crystal & space group & case & theory & EA [eV] \\
\hline
In3Al2As4Sb & Imm2 & (010) surface, 8.5 Å film & vdW-DF-cx & 4.07 \\